First-principles data

ωB97M-V/C-PCM//B3LYP-D4 gives the aqueous reaction SiH(OH)2-NHSiH3 + H3PO4 + H3O⁺ (Si–N cleavage, silicon nitride cluster model) (3 further explicit waters, etchant at 1 mol/L, its parts already together, associative path) (remark: this method missed its lab check) a Gibbs free energy of the reactant complex relative to the separated reactants at 25 °C of 20.0 kJ/mol, a Gibbs free energy of the first transition state (Si-O bond formation and H transfer) relative to the separated reactants at 25 °C of 21.9 kJ/mol, a relative Gibbs energy of the intermediate adduct (25 °C, separated reactants taken as zero) of -5.0 kJ/mol, a Gibbs energy at 25 °C of the second transition state, where the silicon–nitrogen bond breaks, referenced to infinitely separated reactants of 16.3 kJ/mol and a Gibbs free energy of the product complex relative to the separated reactants at 25 °C of -54.0 kJ/mol.

PBE0-D3(BJ)/SMD//B3LYP-D4 gives the aqueous cleavage of the Si-N bond of Si(OH)3-N(SiH3)2 (a cluster model of silicon nitride) by H3PO4 (3 further explicit waters, etchant at 1 mol/L, associative path) (remark: this method missed its lab check) a Gibbs free energy of the reactant complex relative to the separated reactants at 25 °C of 8.7 kJ/mol.

r²SCAN-D4/SMD//B3LYP-D4 predicts that In(OH)2(H2O)–AsH2 + H2O (aqueous In–As cleavage, InAs cluster model) (2 further explicit waters, in pure water, hydrolysis) (remark: this method missed its lab check; includes the metal's uptake of water; the metal may hold too few waters) has a Gibbs free energy of the reactant complex relative to the separated reactants at 25 °C of -15.3 kJ/mol, a first-TS Gibbs energy measured from the separated reactants, 3 H transfers, 25 °C of 78.1 kJ/mol, a Gibbs free energy of the intermediate (bond intact, no new ligand other than water on the metal) relative to the separated reactants at 25 °C of 37.9 kJ/mol, a Gibbs energy at 25 °C of the second transition state, where the indium–arsenic bond breaks, referenced to infinitely separated reactants of 45.0 kJ/mol and a Gibbs free energy of the product complex relative to the separated reactants at 25 °C of 40.7 kJ/mol.

ωB97M-V/SMD//B3LYP-D4 gives aqueous H3PO4 cleavage of the B-N bond of the B(NH2)2-NHB(NH2)2 cluster, a model of boron nitride (3 further explicit waters, etchant at 1 mol/L, associative path) (remark: this method missed its lab check) a Gibbs free energy of the reactant complex relative to the separated reactants at 25 °C of 1.0 kJ/mol, a Gibbs free energy of the first transition state (B-O bond formation and H transfer) relative to the separated reactants at 25 °C of 23.3 kJ/mol, a relative free energy ΔG of the adduct IM1 at 25 °C (separated reactants taken as zero) of -52.6 kJ/mol, a ΔG of TS2 vs. separated reactants (H transfer, 25 °C) of -34.8 kJ/mol, a ΔG of the second intermediate vs. separated reactants (adduct, 25 °C) of -38.2 kJ/mol and a free energy of the third activated complex (H transfer) relative to the sum of the individual reactant free energies at 25 °C of -32.4 kJ/mol.

ωB97M-V/C-PCM//B3LYP-D4 predicts that Si-F cleavage by OH⁻(aq) in Si(OH)3-F (2 further explicit waters, etchant at 1 mol/L, associative path) (remark: this method missed its lab check) has a Gibbs free energy of the reactant complex relative to the separated reactants at 25 °C of -41.7 kJ/mol, a Gibbs free energy of the first transition state (Si-O bond formation and H transfer) relative to the separated reactants at 25 °C of 2.2 kJ/mol, a relative Gibbs energy of the intermediate adduct (25 °C, separated reactants taken as zero) of -42.0 kJ/mol, a Gibbs energy at 25 °C of the second transition state, where the silicon–fluorine bond breaks, referenced to infinitely separated reactants of -32.0 kJ/mol and a Gibbs free energy of the product complex relative to the separated reactants at 25 °C of -60.3 kJ/mol.

ωB97M-V/C-PCM//B3LYP-D4 gives Si–O bond cleavage in Si(OSiH3)(OH)F-OSiH3 (SiO2 cluster model) by HF with H3PO4 in aqueous solution (3 further explicit waters, etchant at 1 mol/L, its parts already together, associative path) (remark: this method missed its lab check) a Gibbs free energy of the reactant complex relative to the separated reactants at 25 °C of 28.4 kJ/mol, a Gibbs free energy of the first transition state (Si-F bond formation and H transfer) relative to the separated reactants at 25 °C of 39.7 kJ/mol, a ΔG of TS2 vs. separated reactants (H transfer, 25 °C) of 47.5 kJ/mol, a ΔG of the second intermediate vs. separated reactants (adduct, 25 °C) of 31.7 kJ/mol, a Gibbs energy ΔG of the Si–O bond-breaking transition state TS3 at 25 °C referenced to infinitely separated reactants of 40.8 kJ/mol and a Gibbs free energy of the product complex relative to the separated reactants at 25 °C of 24.6 kJ/mol.

DLPNO-CCSD(T)/CBS//B3LYP-D4 plus ωB97M-V/SMD solvation predicts that the Si-O hydrolysis step in acidic wet etching of SiO2 (modeled by the Si(OSiH3)F2-OSiH3 cluster) with aqueous H3O⁺ (no further explicit waters, etchant at 1 mol/L, associative path) (remark: this method missed its lab check; a structure keeps a stray imaginary mode; with so few waters the separated reactants lie too high, so the etchant seems too reactive) has a Gibbs free energy of the reactant complex relative to the separated reactants at 25 °C of 33.2 kJ/mol.

ωB97M-V/SMD//B3LYP-D4 predicts that the aqueous cleavage of the Ge-Ge bond of Ge(GeH3)(OH)F-GeH3 (a cluster model of germanium) by F⁻ (3 further explicit waters, etchant at 1 mol/L, associative path) (remark: this method missed its lab check) has a Gibbs free energy of the reactant complex relative to the separated reactants at 25 °C of 26.2 kJ/mol, a free energy of the Ge–F bond-forming transition state TS1 relative to the isolated reactants at 25 °C of 26.4 kJ/mol, a relative free energy ΔG of the adduct IM1 at 25 °C (separated reactants taken as zero) of 15.7 kJ/mol, a Gibbs energy of the second transition state relative to the separated reactants (Ge-O forms and Ge-Ge breaks, 25 °C) of 120.9 kJ/mol, a Gibbs free energy change at 25 °C from the separated reactants to the second intermediate, with the bond broken and a new group bonded to the central atom of 106.6 kJ/mol and a free energy of the third activated complex (H transfer) relative to the sum of the individual reactant free energies at 25 °C of 116.0 kJ/mol.

DLPNO-CCSD(T)/CBS//B3LYP-D4 plus ωB97M-V/SMD solvation gives the reaction in which water breaks the Si-F bond of aqueous Si(OH)3-F (1 further explicit water, in pure water, associative path) (remark: this method missed its lab check) a Gibbs free energy of the reactant complex relative to the separated reactants at 25 °C of 10.8 kJ/mol, a relative Gibbs energy of the intermediate adduct (25 °C, separated reactants taken as zero) of 40.8 kJ/mol, a Gibbs free energy ΔG at 25 °C of the second transition state, involving cleavage of the Si–F bond and 2 hydrogen transfers, referenced to infinitely separated reactants of 106.9 kJ/mol and a Gibbs free energy of the product complex relative to the separated reactants at 25 °C of 43.7 kJ/mol.

ωB97M-V/SMD//B3LYP-D4 gives the aqueous Si(OH)2F-OSi(OH)3 + HF2⁻ reaction (Si–O cleavage, SiO2 cluster model) (3 further explicit waters, etchant at 1 mol/L, associative path) (remark: this method missed its lab check) a Gibbs free energy of the reactant complex relative to the separated reactants at 25 °C of -8.6 kJ/mol.

ωB97M-V/SMD//B3LYP-D4 predicts that Zn–S oxidation by Br2(aq) in ZnS modeled as the Zn(OH)(H2O)2-SH cluster (3 further explicit waters, etchant at 1 mol/L, multistep oxidation) (remark: this method missed its lab check; includes the metal's uptake of water; the metal may hold too few waters) has a Gibbs free energy of the reactant complex relative to the separated reactants at 25 °C of 10.6 kJ/mol, a free energy of the S–Br bond-forming transition state TS1 relative to the isolated reactants at 25 °C of 14.8 kJ/mol, a G_rel(INT1), separated-reactant reference, intact bond and no new group other than water on the metal, 25 °C of -19.2 kJ/mol, a ΔG_INT2 vs. infinitely separated reactants, intact bond and no new non-aqua ligand at the metal after oxidant scission, 25 °C of -140.4 kJ/mol, a Gibbs energy of the third intermediate relative to the separated reactants (with the bond whole and a new group other than water on the metal after the oxidant has split, 25 °C) of -164.2 kJ/mol and a free energy of the Zn–S bond-breaking transition state TS4 relative to the isolated reactants at 25 °C of -114.3 kJ/mol.

ωB97M-V/SMD//B3LYP-D4 predicts that B-O bond cleavage in BF2-OSi(OH)3 (a borosilicate glass cluster model) by H3PO4 with H3O⁺ in aqueous solution (3 further explicit waters, etchant at 1 mol/L, its parts already together, associative path) (remark: this method missed its lab check) has a Gibbs free energy of the reactant complex relative to the separated reactants at 25 °C of 17.7 kJ/mol, a Gibbs free energy of the first transition state (B-O bond formation and H transfer) relative to the separated reactants at 25 °C of 30.8 kJ/mol, a relative free energy ΔG of the adduct IM1 at 25 °C (separated reactants taken as zero) of -13.0 kJ/mol, a ΔG of TS2 vs. separated reactants (H transfer, 25 °C) of 5.5 kJ/mol, a ΔG of the second intermediate vs. separated reactants (adduct, 25 °C) of -1.7 kJ/mol and a Gibbs energy ΔG of the B–O bond-breaking transition state TS3 at 25 °C referenced to infinitely separated reactants of 38.5 kJ/mol.

ωB97M-V/C-PCM//B3LYP-D4 gives cleavage of Si-O in Si(OH)3-OC2H5 (cluster model for deposited SiO2) by HF, in water (3 further explicit waters, etchant at 1 mol/L, associative path) (remark: this method missed its lab check) a Gibbs free energy of the reactant complex relative to the separated reactants at 25 °C of 17.1 kJ/mol, a free energy of the Si–F bond-forming transition state TS1 relative to the isolated reactants at 25 °C of 71.4 kJ/mol, a relative free energy ΔG of the adduct IM1 at 25 °C (separated reactants taken as zero) of 55.8 kJ/mol, a ΔG of the second intermediate vs. separated reactants (adduct, 25 °C) of 17.6 kJ/mol, a Gibbs energy ΔG of the Si–O bond-breaking transition state TS3 at 25 °C referenced to infinitely separated reactants of 23.1 kJ/mol and a Gibbs free energy of the product complex relative to the separated reactants at 25 °C of -5.5 kJ/mol.

ωB97M-V/C-PCM//B3LYP-D4 gives H3PO4-assisted hydrolysis of the Si–O bond in the SiGe cluster model SiH2(GeH3)-OH in aqueous solution (3 further explicit waters, etchant at 1 mol/L, associative path) (remark: this method missed its lab check) a Gibbs free energy of the reactant complex relative to the separated reactants at 25 °C of 20.0 kJ/mol, a relative Gibbs energy of the intermediate adduct (25 °C, separated reactants taken as zero) of 70.5 kJ/mol and a Gibbs free energy of the product complex relative to the separated reactants at 25 °C of 19.0 kJ/mol.

ωB97M-V/C-PCM//B3LYP-D4 predicts that the aqueous reaction Si(NH2)(OH)2-N(SiH3)2 + HF + H3PO4 (Si–N cleavage, silicon nitride cluster model) (3 further explicit waters, etchant at 1 mol/L, its parts already together, associative path) (remark: this method missed its lab check) has a Gibbs free energy of the reactant complex relative to the separated reactants at 25 °C of -10.0 kJ/mol, a Gibbs free energy of the first transition state (Si-F bond formation and H transfer) relative to the separated reactants at 25 °C of 8.3 kJ/mol, a relative free energy ΔG of the adduct IM1 at 25 °C (separated reactants taken as zero) of -23.6 kJ/mol, a ΔG of TS2 vs. separated reactants (H transfer, 25 °C) of -16.2 kJ/mol, a ΔG of the second intermediate vs. separated reactants (adduct, 25 °C) of -13.4 kJ/mol and a Gibbs energy ΔG of the Si–N bond-breaking transition state TS3 at 25 °C referenced to infinitely separated reactants of 5.2 kJ/mol.

PBE0-D3(BJ)/SMD//B3LYP-D4 predicts that the SnF3-OSi(OH)3 + HF2⁻ reaction in water (Sn–O bond breaking, Sn silicate cluster model) (3 further explicit waters, etchant at 1 mol/L, a path on which the metal first binds the new group) (remark: this method missed its lab check; includes the metal's uptake of water; the metal may hold too few waters; forms with a further bridge, which can be much lower, were left out) has a Gibbs free energy of the reactant complex relative to the separated reactants at 25 °C of -130.2 kJ/mol, a free energy of the Sn–F bond-forming transition state TS1 relative to the isolated reactants at 25 °C of -68.7 kJ/mol, a ΔG for forming the first intermediate, with the bond unbroken and a new non-water ligand on the metal, from the separate reactants at 25 °C of -141.5 kJ/mol, a free energy of the second transition state (Sn–F bond formation and hydrogen transfer) with respect to the isolated reactants at 25 °C of -93.2 kJ/mol, a free energy of intermediate 2, with the bond unbroken and a new non-aqua ligand on the metal centre, relative to the isolated reactants at 25 °C of -149.3 kJ/mol and a TS3 Gibbs energy vs. free reactants (2 H transfers, 25 °C) of -150.7 kJ/mol.

LC-ωPBE-D3(BJ)/SMD//B3LYP-D4 gives the aqueous NbO(OH)2-ONbO(OH)2 + HF2⁻ reaction (Nb–O cleavage, Nb2O5 cluster model) (3 further explicit waters, etchant at 1 mol/L, a path on which the metal first binds the new group) (remark: this method missed its lab check; includes the metal's uptake of water; the metal may hold too few waters; forms with a further bridge, which can be much lower, were left out) a Gibbs free energy of the reactant complex relative to the separated reactants at 25 °C of -18.9 kJ/mol, a ΔG(separated reactants → transition state 2) for forming the Nb–F bond at 25 °C of -40.5 kJ/mol, a free energy of intermediate 2, with the bond unbroken and a new non-aqua ligand on the metal centre, relative to the isolated reactants at 25 °C of -97.0 kJ/mol and a Gibbs free energy of the product complex relative to the separated reactants at 25 °C of -76.1 kJ/mol.

LC-ωPBE-D3(BJ)/SMD//B3LYP-D4 predicts that Si–Ge oxidation by H2O2(aq) in SiGe modeled as the Si(OH)2F-GeH3 cluster (3 further explicit waters, etchant at 1 mol/L, multistep oxidation) (remark: this method missed its lab check) has a Gibbs free energy of the reactant complex relative to the separated reactants at 25 °C of 19.0 kJ/mol, a relative Gibbs energy of the intermediate adduct (25 °C, separated reactants taken as zero) of 60.6 kJ/mol, a G(TS2) − G(separated reactants) at 25 °C (TS2: Ge–O formation, Si–Ge and O–O cleavage, H transfer) of 105.4 kJ/mol and a Gibbs free energy of the product complex relative to the separated reactants at 25 °C of -451.2 kJ/mol.

ωB97M-V/SMD//B3LYP-D4 gives HF2⁻-induced Ge–Ge cleavage of GeH2(GeH3)-GeH3 in water (cluster model for Ge) (4 further explicit waters, etchant at 1 mol/L, direct path with no adduct) (remark: this method missed its lab check) a Gibbs free energy of the reactant complex relative to the separated reactants at 25 °C of 24.1 kJ/mol and a Gibbs free energy of the intermediate (bond cleaved, new group on the central atom) relative to the separated reactants at 25 °C of 141.9 kJ/mol.

ωB97M-V/SMD//B3LYP-D4 predicts that SiH(GeH3)2–OH + H2O (aqueous Si–O cleavage, SiGe cluster model) (3 further explicit waters, in pure water, associative path) (remark: this method missed its lab check) has a Gibbs free energy of the reactant complex relative to the separated reactants at 25 °C of 13.0 kJ/mol, a relative Gibbs energy of the intermediate adduct (25 °C, separated reactants taken as zero) of 90.1 kJ/mol and a Gibbs free energy of the product complex relative to the separated reactants at 25 °C of 12.4 kJ/mol.

ωB97M-V/SMD//B3LYP-D4 gives the aqueous cleavage of the Si-Ge bond of SiH(GeH3)(OH)-GeH3 (a cluster model of SiGe) by NH2O⁻ (3 further explicit waters, etchant at 1 mol/L, associative path) (remark: this method missed its lab check) a Gibbs free energy of the reactant complex relative to the separated reactants at 25 °C of -25.6 kJ/mol, a Gibbs free energy of the first transition state (Si-O bond formation and H transfer) relative to the separated reactants at 25 °C of 11.6 kJ/mol, a relative free energy ΔG of the adduct IM1 at 25 °C (separated reactants taken as zero) of -15.2 kJ/mol, a Gibbs energy at 25 °C of the second transition state, where the silicon–germanium bond breaks, referenced to infinitely separated reactants of -11.4 kJ/mol, a Gibbs free energy change at 25 °C from the separated reactants to the second intermediate, with the bond broken and a new group bonded to the central atom of -29.9 kJ/mol and a free energy of the third activated complex (H transfer) relative to the sum of the individual reactant free energies at 25 °C of -16.0 kJ/mol.

ωB97M-V/C-PCM//B3LYP-D4 predicts that the aqueous cleavage of the Zn-O bond of Zn(OH)(H2O)2-OIn(OH)2(H2O) (a cluster model of an oxide of In, Ga, Zn or Sn, such as IGZO or ITO) by oxalic acid (3 further explicit waters, etchant at 1 mol/L, a path on which the metal first binds the new group) (remark: this method missed its lab check; includes the metal's uptake of water; the metal may hold too few waters; forms with a further bridge, which can be much lower, were left out) has a Gibbs free energy of the reactant complex relative to the separated reactants at 25 °C of -81.3 kJ/mol, a free energy of the Zn–O bond-forming transition state TS1 relative to the isolated reactants at 25 °C of -79.7 kJ/mol, a ΔG for forming the first intermediate, with the bond unbroken and a new non-water ligand on the metal, from the separate reactants at 25 °C of -97.1 kJ/mol, a ΔG(separated reactants → transition state 2) for forming the Zn–O bond at 25 °C of -95.9 kJ/mol and a Gibbs energy ΔG of the Zn–O bond-breaking transition state TS3 at 25 °C referenced to infinitely separated reactants of -84.8 kJ/mol.

ωB97M-V/SMD//B3LYP-D4 gives the aqueous cleavage of the Sn-O bond of Sn(OH)2F-OSn(OH)3 (a cluster model of SnO2) by OH⁻ (3 further explicit waters, etchant at 1 mol/L, hydrolysis) (remark: this method missed its lab check; includes the metal's uptake of water; the metal may hold too few waters; forms with a further bridge, which can be much lower, were left out) a Gibbs free energy of the reactant complex relative to the separated reactants at 25 °C of -178.6 kJ/mol and a ΔG‡ (Sn–O cleavage, 25 °C, vs. separated reactants) of -131.1 kJ/mol.

ωB97M-V/C-PCM//B3LYP-D4 gives aqueous OH⁻ attack on the Si-H bond of the silicon native oxide model cluster Si(OSiH3)(SiH3)2-H in the presence of N(CH3)4⁺ (3 further explicit waters, etchant at 1 mol/L, its parts already together, associative path) (remark: this method missed its lab check) a Gibbs free energy of the reactant complex relative to the separated reactants at 25 °C of 33.6 kJ/mol, a Gibbs free energy of the first transition state (Si-O bond formation and H transfer) relative to the separated reactants at 25 °C of 20.5 kJ/mol, a relative free energy ΔG of the adduct IM1 at 25 °C (separated reactants taken as zero) of -11.1 kJ/mol, a Gibbs free energy change at 25 °C from the separated reactants to the second intermediate, with the bond broken and a new group bonded to the central atom of 11.2 kJ/mol and a Gibbs free energy of the product complex relative to the separated reactants at 25 °C of -101.4 kJ/mol.